DFT results

The (101) surface of Y2CdS4 in I-4m2 was studied in r2SCAN meta-GGA, where its surface energy per unit area equals 0.72 J/m^2.
Al8 Ga6 Ir1 Sc16 Zn1 in Fm3̄m was studied in r2SCAN meta-GGA, where its magnetic moment equals 0.00 Bohr magnetons per atom.
Within r2SCAN+rVV10, Mo2 Rh1 Te4 in P1̄ is found to have a calculated density of 7.59 g/cm^3, an energy relative to competing phases of 16 meV per atom, a cohesion energy of 4.31 eV per atom and a DOS(E_F) of 0.50 per eV per atom.
Within r2SCAN meta-GGA, Co1 N4 Sc2 V1 in C2/m is found to have a calculated density of 4.64 g/cm^3, an energy relative to competing phases of 198 meV per atom, a cohesion energy of 5.81 eV per atom and a DOS(E_F) of 0.02 per eV per atom.
Bi2 C1 Mg5 in C2/m was studied in r2SCAN+rVV10, where its calculated density equals 5.49 g/cm^3, its energy relative to competing phases equals 38 meV per atom and its cohesion energy equals 2.89 eV per atom.
B16 Fe1 Mn3 in P2/m was studied in r2SCAN meta-GGA, where its energy relative to competing phases equals 3 meV per atom and its DOS(E_F) equals 0.08 per eV per atom.
Within r2SCAN+rVV10, Cu2 O4 Sn1 Zn1 in I4̄2m is found to have a magnetic moment of 0.00 Bohr magnetons per atom.
Ge1 S4 Te1 in P6₃/mmc was studied in r2SCAN+rVV10, where its calculated band-gap energy equals 0.00 eV.